First-principles data

According to PBE, CdZn2SSe2 in Cm (+1% uniaxial strain along [100]) has an a-axis length of 13.70 Å, a unit cell dimension b of 4.060 Å, a c lattice constant of 5.782 Å, a calculated density of 4.943 g/cm³, a mean NN distance of 2.446 Å and a smallest first-neighbour distance of cadmium of 2.570 Å.
According to PBE+D3(BJ), SbTaS$_2$Se$_2$ in P$\bar{6}$m2, hexagonal has an a-axis length of 3.488 Å, a c lattice constant of 12.42 Å, a calculated density of 6.660 g/cm³, a mean NN distance of 2.631 Å, a smallest first-neighbour distance of sulfur of 2.650 Å and a longest S bond length in the first coordination shell of 2.650 Å.
According to PBE+D3(BJ), AlB$_3$N$_4$ in Imm2, orthorhombic (at 2 GPa) has an a-axis length of 2.631 Å, a unit cell dimension b of 12.58 Å, a c lattice constant of 4.697 Å, a calculated density of 2.466 g/cm³, a mean NN distance of 1.496 Å and a smallest first-neighbour distance of aluminum of 1.658 Å.
According to PBEsol, ordered EuGa$_{0.5}$Al$_{1.5}$ in R$\bar{3}$m, rhombohedral has an a-axis length of 5.575 Å, a c lattice constant of 13.79 Å, a calculated density of 6.103 g/cm³ and a mean NN distance of 2.950 Å.
At the PBEsol level, SrPbTi$_2$O$_6$ in I$\bar{4}$2m, tetragonal shows an a-axis length of 5.518 Å, a c lattice constant of 7.840 Å, a calculated density of 6.770 g/cm³, a mean NN distance of 2.097 Å, a smallest first-neighbour distance of oxygen of 1.957 Å and a longest O bond length in the first coordination shell of 1.960 Å.
At the PBEsol level, Fe$_2$As in P4/nmm, tetragonal shows an a-axis length of 3.590 Å, a c lattice constant of 5.778 Å, a calculated density of 8.322 g/cm³ and a mean NN distance of 2.369 Å. In experiments on Fe2As (P4/nmm), a = 3.634, c = 5.985 Å (Cu2Sb type).
According to PBEsol, Ti$_3$SiSe$_8$ in C2/m, monoclinic (-2.4% biaxial strain in the (100) plane) has an a-axis length of 11.32 Å, a unit cell dimension b of 6.959 Å, a c lattice constant of 6.114 Å, a calculated density of 5.542 g/cm³, a mean NN distance of 2.462 Å and a smallest first-neighbour distance of titanium of 2.455 Å.
According to PBEsol, Re$_3$Mn$_3$Pt$_2$ in P$\bar{6}$m2, hexagonal has an a-axis length of 5.393 Å, a c lattice constant of 4.203 Å, a calculated density of 17.47 g/cm³ and a mean NN distance of 2.547 Å.
At the LDA level, rutile TiO2 in P42/mnm (+3% biaxial strain in the (110) plane) shows an a-axis length of 4.599 Å, a c lattice constant of 3.011 Å, a calculated density of 4.169 g/cm³, a mean NN distance of 1.959 Å, a smallest first-neighbour distance of oxygen of 1.947 Å and a longest O bond length in the first coordination shell of 2.027 Å. Experimentally, unstrained TiO2 (rutile, P42/mnm) has a = 4.58, c = 2.95 Å and a density of 4.2 g/cm³.
At the LDA level, ordered Sc$_{0.75}$Al$_{0.25}$N in Cmmm, orthorhombic (-1% uniaxial strain along [001]) shows an a-axis length of 6.135 Å, a unit cell dimension b of 8.762 Å, a c lattice constant of 3.045 Å, a calculated density of 4.421 g/cm³, a mean NN distance of 2.145 Å and a smallest first-neighbour distance of scandium of 2.161 Å.
According to PBEsol, Mn2SSe in P3m1 (remark: not the ground state) has an a-axis length of 4.025 Å, a c lattice constant of 6.532 Å, a calculated density of 4.002 g/cm³ and a mean NN distance of 2.426 Å.
According to r2SCAN, InBN$_2$ in Cm, monoclinic has an a-axis length of 12.98 Å, a unit cell dimension b of 2.777 Å, a c lattice constant of 5.312 Å, a calculated density of 5.619 g/cm³, a mean NN distance of 1.650 Å and a conventional-cell β of 108.4 deg.
At the PBE level, HfTaFe$_4$ in P6$_3$mc, hexagonal (+0.75% biaxial strain in the (0001) plane) shows an a-axis length of 4.900 Å, a c lattice constant of 7.898 Å, a calculated density of 11.79 g/cm³, a mean NN distance of 2.563 Å, a smallest first-neighbour distance of hafnium of 2.834 Å and a longest Hf bond length in the first coordination shell of 2.994 Å.
According to PBE, Ge$_2$Sb$_2$Te$_5$ in P1, triclinic has an a-axis length of 6.148 Å, a unit cell dimension b of 7.438 Å, a c lattice constant of 7.491 Å, a calculated density of 5.898 g/cm³ and a mean NN distance of 2.857 Å. Measurements on Ge2Sb2Te5 (trigonal, P-3m1) find a density of 6.441 g/cm³ (X-ray density).
According to PBEsol, MgBi in P$\bar{6}$m2, hexagonal (+2% biaxial strain in the (0001) plane) has an a-axis length of 3.720 Å, a c lattice constant of 4.482 Å, a calculated density of 7.212 g/cm³, a mean NN distance of 3.104 Å, a smallest first-neighbour distance of bismuth of 3.104 Å and a longest Bi bond length in the first coordination shell of 3.104 Å.
At the PBE level, vacancy-ordered double perovskite K2PtBr6 in Fm-3m shows an a-axis length of 10.56 Å, a calculated density of 4.239 g/cm³ and a mean NN distance of 2.775 Å. Experimentally, it has a = 10.35 Å (K2PtCl6 type) and a density of 4.66 g/cm³ (297 K).
According to PBEsol, Ru$_3$WO$_8$ in R$\bar{3}$, rhombohedral (+1.6% biaxial strain in the (0001) plane) has an a-axis length of 6.943 Å, a c lattice constant of 8.390 Å, a calculated density of 8.749 g/cm³, a mean NN distance of 1.987 Å, a smallest first-neighbour distance of tungsten of 1.978 Å and a longest W bond length in the first coordination shell of 1.978 Å.
At the PBE level, Cs2FI in R-3m (at 6 GPa) shows an a-axis length of 4.307 Å, a c lattice constant of 24.14 Å, a calculated density of 5.288 g/cm³, a mean NN distance of 3.064 Å, a smallest first-neighbour distance of cesium of 2.905 Å and a longest Cs bond length in the first coordination shell of 2.905 Å.
At the PBE level, SrPbNb$_2$O$_6$ in P4/mmm, tetragonal (+1% biaxial strain in the (001) plane) shows an a-axis length of 4.109 Å, a c lattice constant of 8.114 Å, a calculated density of 6.989 g/cm³, a mean NN distance of 2.205 Å, a smallest first-neighbour distance of lead of 2.906 Å and a longest Pb bond length in the first coordination shell of 2.923 Å.
According to PBEsol, ordered Ta$_{0.5}$Nb$_{0.5}$Sb in Imm2, orthorhombic (-1.6% biaxial strain in the (100) plane) has an a-axis length of 3.752 Å, a unit cell dimension b of 3.646 Å, a c lattice constant of 11.90 Å, a calculated density of 10.56 g/cm³, a mean NN distance of 2.759 Å and a smallest first-neighbour distance of niobium of 2.761 Å.
According to PBE+U, Sc4Ni3O6F6 in I-43m has an a-axis length of 8.100 Å.
According to PBEsol, TaNbP2 in Pmm2 has an a-axis length of 3.316 Å, a unit cell dimension b of 3.316 Å, a c lattice constant of 11.29 Å, a calculated density of 8.982 g/cm³, a mean NN distance of 2.515 Å and a smallest first-neighbour distance of phosphorus of 2.513 Å.
According to PBE+D3(BJ), TiMo$_2$PtS$_8$ in P3m1, trigonal (-2% biaxial strain in the (0001) plane) has an a-axis length of 3.163 Å, a c lattice constant of 23.76 Å, a calculated density of 5.575 g/cm³, a mean NN distance of 2.396 Å, a smallest first-neighbour distance of platinum of 2.343 Å and a longest Pt bond length in the first coordination shell of 2.504 Å.
At the PBE level, NiZnSn2 in P-3m1 (-2% biaxial strain in the (0001) plane) shows an a-axis length of 4.156 Å, a c lattice constant of 5.140 Å, a calculated density of 7.806 g/cm³, a mean NN distance of 2.600 Å, a smallest first-neighbour distance of nickel of 2.570 Å and a longest Ni bond length in the first coordination shell of 2.631 Å.
According to PBEsol, SrTiO$_3$ in P4/mbm, tetragonal has an a-axis length of 5.510 Å, a c lattice constant of 3.896 Å, a calculated density of 5.153 g/cm³, a mean NN distance of 2.107 Å, a smallest first-neighbour distance of oxygen of 1.948 Å and a longest O bond length in the first coordination shell of 1.948 Å. Measurements on SrTiO3 (Pm-3m) find a density of 5.122 g/cm³ (293 K).
According to r2SCAN, CuAl$_2$ in I4/mmm, tetragonal (-1.2% biaxial strain in the (001) plane) has an a-axis length of 2.712 Å, a c lattice constant of 11.40 Å, a calculated density of 4.657 g/cm³, a mean NN distance of 2.610 Å, a smallest first-neighbour distance of aluminum of 2.610 Å and a longest Al bond length in the first coordination shell of 2.886 Å. Experimentally, unstrained CuAl2 (θ', tetragonal, I4/mmm) has a = 4.04, c = 5.8 Å (precipitate in Al-Li alloys). Experimentally, unstrained CuAl2 (θ, I4/mcm) has a density of 4.36 g/cm³.
According to PBE, TiMnB3C in Pbam has an a-axis length of 5.377 Å, a unit cell dimension b of 11.11 Å and a c lattice constant of 3.246 Å.
At the PBE level, Ti4HfCN4 in R3m shows an a-axis length of 3.072 Å, a c lattice constant of 37.35 Å, a calculated density of 7.146 g/cm³, a mean NN distance of 2.151 Å, a smallest first-neighbour distance of hafnium of 2.232 Å and a longest Hf bond length in the first coordination shell of 2.253 Å.
According to PBEsol, Li$_7$NbO$_6$ in R3, rhombohedral (+2% biaxial strain in the (0001) plane) has an a-axis length of 5.631 Å, a c lattice constant of 14.33 Å, a calculated density of 3.006 g/cm³, a mean NN distance of 1.945 Å, a smallest first-neighbour distance of niobium of 1.982 Å and a longest Nb bond length in the first coordination shell of 2.040 Å.
At the r2SCAN level, ordered PbSe$_{0.8}$Te$_{0.2}$ in C2/m, monoclinic (at 0.5 GPa) shows an a-axis length of 14.60 Å, a unit cell dimension b of 4.405 Å, a c lattice constant of 10.79 Å, a calculated density of 8.132 g/cm³ and a mean NN distance of 3.081 Å.
At the PBEsol level, ordered Si$_2$Ge$_{0.5}$Sn$_{0.5}$C in Pm, monoclinic (+1.5% biaxial strain in the (100) plane) shows an a-axis length of 5.973 Å, a unit cell dimension b of 3.365 Å, a c lattice constant of 6.508 Å, a calculated density of 4.160 g/cm³, a mean NN distance of 1.975 Å and a smallest first-neighbour distance of tin of 2.226 Å.
According to r2SCAN+rVV10, SnMoS2Se2 in P3m1 (+1.5% biaxial strain in the (0001) plane) has an a-axis length of 3.499 Å, a c lattice constant of 24.92 Å, a calculated density of 5.491 g/cm³, a mean NN distance of 2.573 Å, a smallest first-neighbour distance of sulfur of 2.484 Å and a longest S bond length in the first coordination shell of 2.588 Å.